r2SCAN meta-GGA predicts that NbSi4W (I41/amd) has a density of states within about 0.4 eV of the Fermi energy of 0.252 states/eV per atom.

DFT (PBEsol) gives Au5Sn (R32) a density of states within about 0.4 eV of the Fermi energy of 0.270 states/eV per atom.

DFT (PBE) predicts that lanthanum nickel borocarbide (I4/mmm) has a density of states within about 0.4 eV of the Fermi energy of 0.350 states/eV per atom.

rSCAN predicts that As substituting for Se (As_Se) in a sheet of vanadium diselenide (As doping level: 12.5%) has a density of states within about 0.4 eV of the Fermi energy of 0.439 states/eV per atom, a DOS spin polarization near EF of 45.81 %, a total spin moment per cell of 3.923 Bohr magnetons and a maximum atom-resolved spin moment of 1.271 Bohr magnetons.

r2SCAN meta-GGA predicts that Pd4SeS7 (R3) has a density of states within about 0.4 eV of the Fermi energy of 0.548 states/eV per atom.

r2SCAN meta-GGA predicts that Al9BaFe2 (P6/mmm) has a density of states within about 0.4 eV of the Fermi energy of 0.569 states/eV per atom.

SCAN predicts that HfMoScVW2 (Cm) has a density of states within about 0.4 eV of the Fermi energy of 1.136 states/eV per atom.

DFT (PBEsol) predicts that neutral interstitial Mn (Mn_i) in manganese(II) telluride (P63/mmc) (supercell of 32 atoms) (remark: not the ground state) has a density of states within about 0.4 eV of the Fermi energy of 0.912 states/eV per atom, a DOS spin polarization near EF of -26.38 % and a total spin moment per cell of 60.94 Bohr magnetons.

r2SCAN meta-GGA predicts that a neutral vacant Si site (Va_Si) (next to 6 Co, 1 Ni and 6 Si) in Co3NiSi4 (R3) (supercell of 32 atoms) has a density of states within about 0.4 eV of the Fermi energy of 0.324 states/eV per atom.

r²SCAN+rVV10 gives neutral Nb on the vanadium site (Nb_V) in CN2Nb2V (I4/mmm) (supercell of 30 atoms) a density of states within about 0.4 eV of the Fermi energy of 0.478 states/eV per atom.

DFT-LDA predicts that HfSSnTe3 (Pm) has a density of states within about 0.4 eV of the Fermi energy of 0.318 states/eV per atom.

PBE+D3(BJ) predicts that a neutral S interstitial in MoReS2Se2 (P1) (24-atom cell) (remark: doubtful: the cells may differ in a second way, such as a distortion that only some of them made, so their differences needn't come from the stated change) has a density of states within about 0.4 eV of the Fermi energy of 0.317 states/eV per atom.

r2SCAN meta-GGA gives Nb substituting for Ti (Nb_Ti) (site 2 of 6) in Ti3Zr2 (Cm) (site fraction 1/18) (remark: doubtful: the average over energy may be far from the value at the Fermi level itself, and can even change the other way) a density of states within about 0.4 eV of the Fermi energy of 1.144 states/eV per atom.

DFT (PBE) gives CGeSn2 (P-4m2) a density of states within about 0.4 eV of the Fermi energy of 0.212 states/eV per atom and a ΔE_mix vs. F-43m SnGe and F-43m SnC of 244.4 meV/atom.

DFT (PBE) predicts that AlCN3Ta3 (Pmm2) has a density of states within about 0.4 eV of the Fermi energy of 0.294 states/eV per atom.

DFT (PBE) gives Sn2PbSi (Pmm2) a density of states within about 0.4 eV of the Fermi energy of 0.172 states/eV per atom.

DFT (PBE) gives SnGe (Pmma) a density of states within about 0.4 eV of the Fermi energy of 0.136 states/eV per atom.

LDA (VWN) predicts that neutral Al on the Ru site (Al_Ru) in Al2NiRu (Fm-3m) (supercell of 32 atoms) has a density of states within about 0.4 eV of the Fermi energy of 0.406 states/eV per atom.

rev-vdW-DF2 gives a neutral vacant Se site (Va_Se) (site 3 of 3) in Nb2SSe3 (P3m1) (supercell of 24 atoms) (remark: doubtful) a density of states within about 0.4 eV of the Fermi energy of 0.589 states/eV per atom.

DFT (PBEsol) gives N substituting for O (site 2 of 4) in HfNbTi2O8 (Cmm2) (1 in 16) a density of states within about 0.4 eV of the Fermi energy of 0.218 states/eV per atom, a total spin moment per cell of 0.001 Bohr magnetons and a maximum atom-resolved spin moment of 0.001 Bohr magnetons.

optB88-vdW gives elemental silver a density of states within about 0.4 eV of the Fermi energy of 0.308 states/eV per atom, an isotropic shear modulus μ (Hill approximation) of 27.28 GPa, a VRH Young's modulus of 74.45 GPa, an elastic stiffness c11 of 110.6 GPa, an elastic stiffness c12 of 81.92 GPa and an elastic stiffness c44 of 41.91 GPa. Experimentally, Ag (Fm-3m) has a shear modulus of 30.3 GPa (fcc), a Young's modulus of 75.8 GPa (298 K), a C11 of 122 GPa (cubic, 298 K), a C12 of 91.5 GPa (single crystal, 293 K, ultrasonic) and a C44 of 46 GPa (single crystal, 300 K).

DFT (PBEsol) gives Pb substituting for In (Pb_In) in CaIn2 (Cmcm) (+1% equibiaxial strain parallel to (10-10), Pb doping level 25%) a density of states within about 0.4 eV of the Fermi energy of 0.407 states/eV per atom.

r²SCAN+D3(BJ) predicts that As substituting for S (As_S) (site 3 of 4) in Mo3ReS8 (Pmm2) (As doping level: 12.5%) has a density of states within about 0.4 eV of the Fermi energy of 0.013 states/eV per atom.

DFT (PBE) predicts that As substituting for C (site 3 of 6) in TaSiC2 (P3m1) (1 in 18) has a density of states within about 0.4 eV of the Fermi energy of 0.325 states/eV per atom.